Os6ReMo (P-6m2) by r²SCAN => bulk elastic modulus 404 GPa
Ta7Ca6N14 (P63/m) by r²SCAN, for the best-conducting or the mean polarisation (remark: above a zero of ε1 at 1.07 eV that is too damped to count) => lowest plasmon energy (best-conducting or mean polarization) 14.75 eV